Calculated properties

DFT-PBEsol gives mercury cadmium antimonide (HgCdSb) in F-43m a lowest optical phonon frequency at Γ (imaginary shown as negative) of 75.84 cm^-1.
vdW-DF gives tetragonal strontium hafnate in I4/mcm a lowest optical phonon frequency at Γ (imaginary shown as negative) of -82.35 cm^-1.
DFT-PBE predicts that intermetallic Nb3Zn in Pmm2 has a lowest optical phonon frequency at Γ (imaginary shown as negative) of -114.3 cm^-1.
rigid-ion Morse (force field) predicts that barium zirconium tin oxide (Ba3ZrSn2O9) in P4/mmm has a lowest optical phonon frequency at Γ (imaginary shown as negative) of 81.50 cm^-1.
PW91 gives wurtzite zinc telluride a lowest optical phonon frequency at Γ (imaginary shown as negative) of 44.79 cm^-1.
PET-OMat-S (machine-learned potential) predicts that chromium manganese phosphide (CrMnP2) in P-3m1 has a lowest optical phonon frequency at Γ (imaginary shown as negative) of 211.8 cm^-1.
DFT-PBEsol predicts that HfO2 in P42/nmc (-1.5% biaxial strain in the (001) plane) has a lowest optical phonon frequency at Γ (imaginary shown as negative) of 111.6 cm^-1 and a mean high-frequency relative permittivity of 5.128. In the lab, unstrained HfO2 (phase not stated) shows an electronic permittivity of 4 (refractive index squared).
DFT (LDA) gives GaBP2 in P3m1 ((0001) biaxial strain, ε = +2%) a lowest optical phonon frequency at Γ (imaginary shown as negative) of 119.9 cm^-1.
MACE-MPA-0 (machine-learned potential) predicts that barium zirconium tin oxide (Ba2ZrSnO6) in P4/mmm has a lowest optical phonon frequency at Γ (imaginary shown as negative) of 72.83 cm^-1.
PET-OMat-S (machine-learned potential) gives intermetallic Fe3Co2Ni in P-3m1 a lowest optical phonon frequency at Γ (imaginary shown as negative) of 100.0 cm^-1.
SevenNet-0 (machine-learned potential) predicts that indium gallium aluminum antimonide (InGaAlSb3) in P3m1 has a lowest optical phonon frequency at Γ (imaginary shown as negative) of 36.35 cm^-1.
DFT-PBEsol gives GeSi3 in P3m1 (uniaxial [0001] strain of -1.6%) a lowest optical phonon frequency at Γ (imaginary shown as negative) of 73.35 cm^-1.
DFT-PBEsol predicts that cesium copper oxide (CsCuO2) in Cmcm ((001) biaxial strain, ε = -0.75%) has a lowest optical phonon frequency at Γ (imaginary shown as negative) of 54.37 cm^-1.
PET-OMat-S (machine-learned potential) predicts that rutile titanium dioxide has a lowest optical phonon frequency at Γ (imaginary shown as negative) of -119.2 cm^-1.
PET-OMat-S (machine-learned potential) predicts that MgSnO3 in R3c (-2% uniaxial strain along [0001]) has a lowest optical phonon frequency at Γ (imaginary shown as negative) of 182.3 cm^-1.
PET-OMat-S+D3(BJ) (machine-learned potential) gives gallium selenide (GaSe) in C2/m a lowest optical phonon frequency at Γ (imaginary shown as negative) of 93.51 cm^-1.
SevenNet-0 (machine-learned potential) predicts that AlGaAsSb in Pmm2 has a lowest optical phonon frequency at Γ (imaginary shown as negative) of 78.44 cm^-1.
DFT-PBE predicts that zinc hafnium zirconium oxide (Zn2HfZrO6) in P4/mmm has a lowest optical phonon frequency at Γ (imaginary shown as negative) of -295.6 cm^-1.
PET-OMat-S (machine-learned potential) predicts that Zn6SSe2Te3 in P3m1 has a lowest optical phonon frequency at Γ (imaginary shown as negative) of 27.04 cm^-1.
DFT-PBE gives tungsten(VI) oxide (WO3) in Cmcm (uniaxial [100] strain of -2%) a lowest optical phonon frequency at Γ (imaginary shown as negative) of -69.91 cm^-1.
Stillinger-Weber (force field) predicts that a two-dimensional crystal of molybdenum diselenide (MoSe2) (+1.5% in-plane biaxial strain) has a lowest optical phonon frequency at Γ (imaginary shown as negative) of 166.5 cm^-1.
DFT (r2SCAN) gives Al2GaP2As in Imm2 ([001]–[100] shear strain: +1.5%) a lowest optical phonon frequency at Γ (imaginary shown as negative) of 110.4 cm^-1.
DFT-PBEsol predicts that molybdenum mononitride (MoN) in P63/mmc ((0001) biaxial strain, ε∥ = -2.4%, ε⊥ = 0) has a lowest optical phonon frequency at Γ (imaginary shown as negative) of 126.7 cm^-1.
Stillinger-Weber (force field) gives a two-dimensional crystal of MoSeTe (+1.2% in-plane biaxial strain) a lowest optical phonon frequency at Γ (imaginary shown as negative) of 136.4 cm^-1.
MACE-MPA-0 (machine-learned potential) gives Cu2SSe in P3m1 a lowest optical phonon frequency at Γ (imaginary shown as negative) of -26.01 cm^-1.
PBE+D3(BJ) gives antimony sulfobromide (SbSBr) in Pnma ((001) biaxial strain, ε = +2.25%) a lowest optical phonon frequency at Γ (imaginary shown as negative) of 23.70 cm^-1, a mean high-frequency relative permittivity of 8.532 and a direction-averaged n(0) of 2.921.
MACE-MPA-0 (machine-learned potential) predicts that sodium lanthanum hafnium sulfide (NaLaHf2S6) in Amm2 has a lowest optical phonon frequency at Γ (imaginary shown as negative) of -60.17 cm^-1.
MACE-MPA-0 (machine-learned potential) predicts that intermetallic PtPd2 in I4/mmm (using the PtNi2 cell parameters) has a lowest optical phonon frequency at Γ (imaginary shown as negative) of 177.3 cm^-1.
DFT-PBEsol predicts that intermetallic TaRhRu2 in P4/mmm has a lowest optical phonon frequency at Γ (imaginary shown as negative) of 131.6 cm^-1.
DFT (r2SCAN) predicts that indium gallium aluminum phosphide (In2GaAlP4) in Cm has a lowest optical phonon frequency at Γ (imaginary shown as negative) of 60.60 cm^-1, a mean high-frequency relative permittivity of 8.966 and a direction-averaged n(0) of 2.994.
DFT-PBEsol predicts that cubic cadmium sulphide in F-43m (uniaxial [001] strain of -1.5%) has a lowest optical phonon frequency at Γ (imaginary shown as negative) of 232.4 cm^-1.
PET-OMAD-S (machine-learned potential) gives TiTaAl2 in P4/mmm a lowest optical phonon frequency at Γ (imaginary shown as negative) of 214.5 cm^-1.